Crystal	Symmetry	System	Method	Result
L12 NbRh$_3$	-	-	WC	density of states within about 0.4 eV of the Fermi level 0.627 states/eV per atom
CoNi$_2$Si$_3$	P4/mmm, no. 123	-	r2SCAN	density of states within about 0.4 eV of the Fermi level 0.413 states/eV per atom
ordered Ge$_{1.5}$Si$_{1.5}$C$_2$	C2, no. 5	Ga dopant on a Si site (site 3 of 3), substitution level 1/15	HSE06	density of states within about 0.4 eV of the Fermi level 0.102 states/eV per atom
ordered In$_{0.6}$Ga$_{0.4}$P	Imm2, no. 44	-	HSE06	computed band gap 1.7 eV